{"formula": "FeBa2O2F2", "sg": "I4/mmm, No. 139", "case": "fixed Sr2FeO2F2 cell", "xc": "PBEsol", "average DOS within approximately ±0.2 eV of the Fermi level [states/eV per atom]": 0.319, "spin polarization near EF [%]": -69.94, "maximum local spin moment [μB]": 2.633}
{"formula": "Li3Cu2", "sg": "Fmmm", "xc": "HSEsol", "theoretical band gap [eV]": 0.00}